DFT results

A (110) film of MoIr (about 10 Å thick ({100} on the underlying cubic axes), with Co for the outermost Ir) was studied in r2SCAN (remark: doubtful), where its max. atomic spin moment m_s equals 1.834 μ_B.
Mg10NiRh7Bi2 (I4/mmm) (close pair) was studied in r2SCAN+SOC (remark: doubtful: it includes the strain energy of another functional's geometry), where its pairwise interaction energy ΔE_int (positive = repulsive) equals 0.029 eV.
monoclinic Ir4In3Sn3 (P2/m, #10) was studied in r2SCAN+rVV10, where its E_form equals -0.23 eV/atom.
Within PBEsol, a C substitutional on N (next to 4 Ga) in rhombohedral ordered Ga1.5Al0.5NP (R3m, #160) (x_C = 25%) is found to have a density of states within about 0.4 eV of the Fermi energy of 0.154 states/eV per atom.
Within LDA, trigonal Ba3Y2MoO9 (P-3m1, #164) is found to have a calculated largest gap near E_F of 1.852 eV and a calculated ε(lowest unoccupied) − ε(highest occupied) of 1.852 eV.
Within r2SCAN+rVV10, 2H-YCuO2 (P63/mmc, #194) is found to have a calculated largest gap near E_F of 2.935 eV and a calculated ε(lowest unoccupied) − ε(highest occupied) of 2.935 eV. Measurements on YCuO2 (phase not stated) find an optical gap of 3.5 eV.
Within r2SCAN+rVV10, tetragonal Mg5Ni (P4/mmm, #123) is found to have a volume per atom of 19.2 Å³/atom.
The (100) surface of Cs3PtO4 (I4/mmm) (10.1 Å film) was studied in SOGGA (remark: doubtful: it includes the strain energy of another functional's geometry), where its surface energy γ equals 0.42 J/m^2.
A (110) surface slab of Ti2NbCo (thickness t ≈ 8 Å (ordered-cell indices), Ir substitution at the outermost Co sites) was studied in r2SCAN, where its density of states within about 0.2 eV of the Fermi energy equals 1.007 states/eV per atom.
A neutral Zr-on-Ni antisite defect in monoclinic Zr2NiS4 (Cm, #8) (cell size N_atoms = 35) was studied in HSE06, where its calculated largest gap near E_F equals 0.310 eV and its calculated ε(lowest unoccupied) − ε(highest occupied) equals 0.176 eV.
tetragonal Ag2Sn (I4/mmm, #139) was studied in r2SCAN, where its E_form equals 0.08 eV/atom.
Within PET-MAD-S 1.6 (machine-learned potential), hexagonal Hf3N (P6322, #182) is found to have a compression modulus of 146 GPa.
A free-standing 2D crystal of rhombohedral VTe2H (R3m, #160) (2L) was studied in HSE06+D3, where its effective mass of electrons equals 0.50 m_e.
A Bi substitutional on Te in tetragonal CuGa2Te4 (P-42m, #111) (1 out of 16) was studied in PBEsol, where its density of states within about 0.4 eV of the Fermi energy equals 0.379 states/eV per atom.
Within TM, a neutral O interstitial in tetragonal AuHf (P4/nmm, #129) (32-atom supercell, elemental reference states) (remark: doubtful: it includes the strain energy of another functional's geometry) is found to have an E_f of -4.95 eV.
The (11-20) face of rhombohedral MgTiN2 (R-3m, #166) (13.5 Å thin film) was studied in HISS (remark: doubtful: it includes the strain energy of another functional's geometry), where its surface energy γ equals 2.73 J/m^2.
The (010) face of monoclinic Rb4NiO4 (C2/m, #12) (6.3 Å thin film) was studied in PBEsol, where its electron affinity equals 1.18 eV.
Within r2SCAN, a Sc substitutional on Hf in monoclinic Hf2Zr3TiN6 (C2/m, #12) (1 out of 6) is found to have a density of states within about 0.4 eV of the Fermi energy of 0.355 states/eV per atom.
A neutral B vacancy in Ti2Ir6B (Fm-3m) (36-atom cell) was studied in r2SCAN, where its density of states within about 0.4 eV of the Fermi energy equals 0.330 states/eV per atom.
Lu substituting for Ca in scheelite-type CaMoO4 (I41/a) (25% Lu) was studied in r2SCAN+rVV10, where its total spin moment m_s of the cell equals 1 μ_B and its max. atomic spin moment m_s equals 0.241 μ_B.
orthorhombic Sc2MnRh3 (Cmmm, #65) was studied in r2SCAN, where its density of states within about 0.2 eV of the Fermi energy equals 0.294 states/eV per atom, its spin polarisation near the Fermi level equals 18.51 % and its max. atomic spin moment m_s equals 4.120 μ_B.
tetragonal ordered Sr2.5Ca0.5Zn2 (P4/mmm, #123) was studied in PBEsol, where its compression modulus equals 24 GPa.
A free-standing 2D crystal of rhombohedral MgSnGe2O6 (R3, #146) (1L) was studied in r2SCAN+rVV10, where its cleaving energy equals 0.16 J/m^2.
Within PBEsol, a neutral Se monovacancy in tetragonal PbSn2SSe2 (I4/mmm, #139) (30-atom supercell, elemental reference states) is found to have an E_f of 2.05 eV.